{"formula": "ordered TiPdNiIn0.5Al0.5", "sg": "P-4m2, No. 115", "xc": "GGA-PBEsol", "near-Fermi-level density of states (DOS, window half-width ≈ 0.2 eV) [states/eV per atom]": 0.793, "isotropic shear modulus μ (Hill approximation) [GPa]": 46.72, "VRH-averaged elastic modulus E [GPa]": 128.3, "elastic tensor component C11 [GPa]": 253.1, "elastic tensor component C12 [GPa]": 94.63, "elastic tensor component C13 [GPa]": 156.6}